First-principles data

formula	space group	case	theory	remark	result
CaCu2Al	P63/mmc	neutral Cu-on-Al antisite, 32-atom cell	HSE06	-	density of states within about 0.4 eV of the Fermi level 0.371 states/eV per atom
HfSiO4	I41/amd	V substituting for Hf, 25% V	SOGGA	-	net spin moment of the cell 1 μB; largest spin moment on one atom 0.996 μB
tetragonal MgTi₂Pt₂	P4/mbm	(1 0 1) surface, 9.6 Å film	PBEsol	doubtful: the cells may differ in a second way, such as a distortion that only some of them made, so their differences needn't come from the stated change	surface energy 1.89 J/m2
rhombohedral ScHCl	R-3m	point defect V_Cl⁰, 24-atom cell, from the pure elements	r2SCAN+D3(BJ)	-	formation energy 4.65 eV
cubic RuCoCuAl	F-43m	point defect Ag_Ru, 1 in 8	SevenNet-0 (machine-learned potential)	-	substitution energy -0.09 eV
trigonal HfNb₂VN₄	P3m1	-	PET-OMat-S (machine-learned potential)	without LO-TO splitting	highest zone-center phonon 651 cm-1
tetragonal Rh₂Pd	I4/mmm	point defect Cu_Rh, 1 in 18	PBEsol	-	density of states within about 0.4 eV of the Fermi level 1.571 states/eV per atom
K2SrCr2O8	R-3m	neutral Sr-on-K antisite, 26-atom cell	r2SCAN	doubtful: the cell's symmetry or starting geometry may have kept it from a lower structure	calculated widest gap near the Fermi level 2.812 eV; calculated gap between filled and empty levels 0.000 eV
tetragonal TaV₂W₃	P4/mmm	point defect v_V⁰, 24-atom cell	r2SCAN+SOC	-	density of states within about 0.4 eV of the Fermi level 0.855 states/eV per atom
rhombohedral Sr₃MgN	R-3m	-	HSE06	-	density of states within about 0.4 eV of the Fermi level 0.602 states/eV per atom
NiTeO4	P-1	-	HSE06	-	calculated widest gap near the Fermi level 2.385 eV; calculated gap between filled and empty levels 2.385 eV; largest spin moment on one atom 1.748 μB
tetragonal BaSrRu₂O₆	I-42m	(1 0 0) surface, 5.6 Å film	HSE06	-	magnetic moment 0.40 μB/atom
monoclinic NaSr₂LaS₄	P2/m	point defect V_S⁰ (next to 1 La, 2 Na and 3 Sr), 32-atom cell, from the pure elements	MACE-MPA-0 (machine-learned potential)	-	formation energy 3.88 eV
PtPd2In	P4/mmm	-	PBEsol	-	density of states within about 0.4 eV of the Fermi level 0.764 states/eV per atom; shear modulus (Hill average) 58.22 GPa; Young's modulus (Hill average) 158.5 GPa; elastic constant C11 238.0 GPa; elastic constant C12 163.6 GPa; elastic constant C13 170.7 GPa
orthorhombic CsKZnSn	Amm2	point defect Cs_K⁰, 32-atom cell, from the pure elements	PBEsol	-	formation energy -0.13 eV
cubic Ca₂Rh	Fm-3m	(1 1 1) surface, 11.8 Å film	r2SCAN	-	mean distance to the nearest neighbour 2.973 Å; distance between the film's outermost nuclei 10.08 Å; shortest distance between two atoms 2.962 Å